1. Sn₃Zn₃Se₄Te₂ in C2/m: SevenNet-0 (machine-learned potential) formation energy from the elements -0.29 eV per atom
2. CdSrO₂ in P4/mmm: r²SCAN formation energy from the elements -2.09 eV per atom
3. LaCa₂PO₆ in P2₁/c: r²SCAN formation energy from the elements -2.99 eV per atom
4. AgMgCl₃ in P3̄1m: r²SCAN formation energy from the elements -1.51 eV per atom
5. W₄MoTa in C2/m: N12 (remark: doubtful: it includes the strain energy of another functional's geometry) formation energy from the elements -0.06 eV per atom
6. Ca3ZnO in Pm-3m: r2SCAN+rVV10 formation energy from the elements -1.35 eV per atom
7. RhIrFe₂Ti₄ in P4/mmm: N12 (remark: doubtful: it includes the strain energy of another functional's geometry) formation energy from the elements -0.60 eV per atom
8. SrCa2MoN4 in Pmn21: vdW-DF-cx formation energy from the elements -1.14 eV per atom
9. HgV in P2₁/m: HSE (remark: doubtful: it includes the strain energy of another functional's geometry) formation energy from the elements 0.24 eV per atom
10. Sn2Cd2SeTe3 in C2/m: GGA-PBEsol formation energy from the elements -0.32 eV per atom
11. Sb₄TeSe₃I₄ in P3m1: r2SCAN+D3(BJ) formation energy from the elements -0.42 eV per atom
12. Cu₄AgCo₃ in Cm: HSE (remark: doubtful: it includes the strain energy of another functional's geometry) formation energy from the elements 0.12 eV per atom
13. NiPtCo₂Si₂ in P4̄m2: GGA-PBEsol formation energy from the elements -0.46 eV per atom
14. Pb₃MgS₂Se₂ in R3̄m: r²SCAN formation energy from the elements -0.86 eV per atom
15. K2In2IBr5 in P1: BLYP (remark: doubtful: it includes the strain energy of another functional's geometry) formation energy from the elements -1.20 eV per atom
16. Zn₅MgSe₄Te₂ in P31m: r²SCAN formation energy from the elements -0.84 eV per atom
17. ZrCo5 in F-43m: r²SCAN formation energy from the elements -0.13 eV per atom
18. C₁₈H₈O₄ in P2₁/c: r2SCAN+D3(BJ) formation energy from the elements -0.15 eV per atom
19. Sc₄As₂SbSe in P2/m: PET-OMat-S (machine-learned potential) formation energy from the elements -1.33 eV per atom
20. Sn₈PtNi in C222: r²SCAN formation energy from the elements -0.11 eV per atom
21. Ni₆PdCo₂Fe₃ in Pmm2: WC (remark: doubtful: it includes the strain energy of another functional's geometry) formation energy from the elements -0.06 eV per atom
22. ZrHfSiP in P6̄m2: DFT-LDA formation energy from the elements -1.04 eV per atom
23. TaMg₂S₃ in P3̄m1: HSE (remark: doubtful: it includes the strain energy of another functional's geometry) formation energy from the elements -1.08 eV per atom
24. Au2HgGeS3Se in Cm: PET-OMAD-S (machine-learned potential) formation energy from the elements -0.11 eV per atom